Calculated properties

Crystal	Case	Functional	Remark	Result
(110) face of bare tungsten	ordered monolayer of the carboxylic acid C12H22O2 (R-COOH → RCOO* + ½ H2, R = undec-10-enyl), areal density 4.04 nm⁻², 2-molecule supercell	optB88-vdW on rev-vdW-DF2 geometries	this kind of calculation missed its lab check; such changes were mostly too negative; noisy by about 0.05 eV; a carboxylate has bent over, and binds through its carbon too	work-function modification Δϕ due to the coating -1.26 eV
Si-N bond breaking by H2O (H3PO4-assisted, aqueous, Si3N4 cluster model Si(NHSiH3)F2-NHSiH3)	associative attack at 1 molar etchant, with 3 more water molecules included explicitly	LC-ωPBE-D3(BJ)/SMD//B3LYP-D4	this method missed its lab check	relative Gibbs energy of intermediate 1 (adduct, 25 °C, separated reactants = 0) 19.2 kJ/mol
fluorinated wurtzite ZnO(10-10), with 11.9 F per nm²	surface Zn atom (bonded to 2 F and 3 O; 1.3 Å below the adsorbate-free surface's top heavy atom) beside reacted XeF2 (split into FXe (on O) and F (on Zn)), coverage 0.75 per nm²	r2SCAN on r2SCAN+rVV10 geometries	the surface is metastable, as it has a lower form; other products may be lower	ground-state Bader charge of Zn 1.41 e; QTAIM charge of Zn in the presence of the core hole, including the hole's charge 1.99 e
Zr2Al2O7 (amorphous)	one Ar atom, deepest energy well in a single cell, centered 1.58 Å from the closest atom of the undisturbed matrix, with a closest contact of 2.54 Å between Ar and O	PBE0-D3(BJ) on r2SCAN+rVV10 geometries	not checked against measurements; a learned potential made the glass; bonds of the glass change	incorporation energy E_inc (free-gas reference, negative means bound) 1.88 eV
AlH3(N(CH3)3) adsorbed on Al/Sc-terminated Al3Sc(111) precovered with 2.5 acac per nm²	2.03 nm² cell, acac: acetylacetonate	rev-vdW-DF2	it may split as it lands	Bader charge on the adsorbate (net) -0.55 e; ΔΦ_ads -0.65 eV; highest harmonic vibrational frequency of the adsorbate 3067 cm-1
Co substituting for Si at the Σ5 (310)[001] symmetric tilt grain boundary in fluorite NiSi2	solute swapped for a Si atom 2.1 Å from the plane of the boundary, one per 0.92 nm² of boundary area	r²SCAN	not checked against measurements	segregation energy relative to a substitutional site in bulk NiSi2 (negative = favorable segregation) 0.09 eV
clean InAs(110) surface	etch step *AsH + HF(g) → F (on 1 In) + *AsH-H (HF splitting its H-F bond; once the site has reacted with 1 HF), simulation cell of 1.57 nm²	HSE06-D3(BJ)//r2SCAN+rVV10	not checked against measurements; a higher saddle may lie on the way; the saddle covers only a later part of the step	Ea (from the adsorbed state) 1.32 eV; TS energy relative to isolated reactants 0.24 eV
HF-loaded (7.6 per nm²) GaN(0001) with 75 % F coverage relative to top-layer Ga	removal of one surface atom as GaF3(g), surface area of 1.05 nm² per cell	HSE06//r2SCAN+rVV10	not checked against measurements; a rebuilt layer, which a real surface needn't reach; an upper bound; the polar slab has an unscreened field	lowest-energy removal cost among the sites examined, any ligands taken off the surface 1.83 eV